Computed values

BrIN2Sr4 in #166, neutral v_Sr center (site 1 of 2), supercell size: 32 atoms / r2SCAN+D4 / net spin moment of the cell: 2 μB / largest spin moment on one atom: 0.614 μB
Ba2Zr3O8 in C2/m, Lu substituting for Zr (site 1 of 2), 1 in 6 / SOGGA11 / net spin moment of the cell: 0.998 μB / largest spin moment on one atom: 0.117 μB